Calculated properties

Within r2SCAN meta-GGA, Hf4Nb4AlIn intermetallic (Cmmm) is found to have a lowest ω_opt(Γ) (< 0 if imaginary) of 68.59 cm^-1. cadmium indium gallium oxide (Cd2InGa3O8) (R-3m) was studied in PET-OMAD-S (machine-learned potential), where its lowest ω_opt(Γ) (< 0 if imaginary) equals 106.7 cm^-1, its κl,avg (300 K) equals 10.67 W/m-K, its in-plane (⊥ c) lattice thermal conductivity at 300 K equals 8.831 W/m-K, its κL along the c axis at 300 K equals 14.35 W/m-K and its κl,avg (300 K, no isotope scattering) equals 10.80 W/m-K.